Calculated properties

## wurtzite BeO in P63mc, Ag on Be's site
r2SCAN with HSE06 band edges results
remark: less sure for a partly filled d or f shell; the carriers may be the host's own; a charge may not be stable; the host's gap may be too narrow; this method missed its lab check
transition level above valence band (+2/+1): 0.73 eV
transition level below conduction band (+2/+1): 8.83 eV

## tetragonal MgZnSe2 in P-4m2, tetragonal, Sn_Mg defect, alloy with an ordered atomic arrangement
r2SCAN+rVV10 with HSE06 band edges results
remark: the host's gap may be too narrow
transition level above valence band (+2/+1): 1.37 eV
transition level below conduction band (+2/+1): 1.57 eV
transition level above valence band (+1/0): 1.78 eV
transition level below conduction band (+1/0): 1.16 eV

## orthorhombic silicon carbodiimide nitride (Si2CN4) in Aea2, orthorhombic, carbon-site vanadium
HSE06 results
remark: less sure for a partly filled d or f shell; a charge may not be stable; the carriers may be the host's own; the host's gap may be too narrow; this method missed its lab check
transition level above valence band (-3/-4): 5.78 eV
transition level below conduction band (-3/-4): 0.00 eV

## Ta-for-S substitution in a freestanding 2H-phase MoS2 monolayer
r2SCAN+rVV10+SOC results
remark: such values missed their lab check
transition level above valence band (+1/0): 0.97 eV
transition level below conduction band (+1/0): 0.76 eV
transition level relative to the vacuum level (+1/0): -5.15 eV
transition level above valence band (0/-1): 1.91 eV
transition level below conduction band (0/-1): -0.18 eV
transition level relative to the vacuum level (0/-1): -4.22 eV

## monoclinic zirconium(IV) oxide in P2_1/c, monoclinic, Ge_Zr–Si_Zr center, most stable geometry for each charge state
r2SCAN results
remark: not checked against measurements
transition level above valence band (+1/0): 0.24 eV
pressure coefficient of the transition level's height above the valence band (+1/0): 10 meV/GPa
pressure coefficient of the transition level's depth below the conduction band (+1/0): -9 meV/GPa

## C in Fd-3m, Se on C's site, net spin 1 μB at charge -1 and 0 μB at charge -2, in a metastable form at charge -1
HISS results
remark: this method missed its lab check
transition level above valence band (-1/-2): 5.50 eV
transition level below conduction band (-1/-2): 0.52 eV

## monoclinic HfO2 in P21/c, Ba on Hf's site next to interstitial H, net spin 1 μB at charge -2 and 0 μB at charge -3
HISS results
remark: one charge is never the lowest (negative U); this method missed its lab check
transition level above valence band (-2/-3): 3.07 eV
transition level below conduction band (-2/-3): 3.50 eV

## interstitial metal atom, Ag, in organosilicate low-k dielectric (SiCOH) with [CH3]/[Si] = 2/3, lowest-energy site per supercell, averaged over supercells
r2SCAN results
remark: not checked against measurements; the glass is a bond-switching model
transition level above valence band (+1/0): 3.75 eV
transition level above valence band (0/-1): 4.56 eV

## GaAl3P4 in P-43m, interstitial N, an ordered alloy
HSE06 results
remark: a lower state may be missing; a charge may not be stable; this method missed its lab check
transition level above valence band (+2/+1): 0.09 eV
transition level below conduction band (+2/+1): 2.22 eV

## 4H-carborundum in P6_3mc, hexagonal, C_Si–N_C center, most stable geometry for each charge state
r2SCAN results
remark: not checked against measurements
transition level above valence band (+1/0): 1.34 eV
pressure coefficient of the transition level's height above the valence band (+1/0): 7 meV/GPa
pressure coefficient of the transition level's depth below the conduction band (+1/0): -5 meV/GPa

## tetragonal zirconium(IV) silicate (ZrSiO4) in I4_1/amd, tetragonal, Ag_Si defect
DD-RSH-CAM results
remark: less sure for a partly filled d or f shell
transition level above valence band (-2/-3): 4.95 eV
transition level below conduction band (-2/-3): 3.05 eV

## H-adatom-decorated Co_W in isolated 1L 2H-WSe2
rev-vdW-DF2 results
remark: such values missed their lab check
transition level above valence band (+1/0): 0.19 eV
transition level below conduction band (+1/0): 1.41 eV
transition level relative to the vacuum level (+1/0): -5.12 eV
transition level above valence band (0/-1): 1.07 eV
transition level below conduction band (0/-1): 0.53 eV
transition level relative to the vacuum level (0/-1): -4.24 eV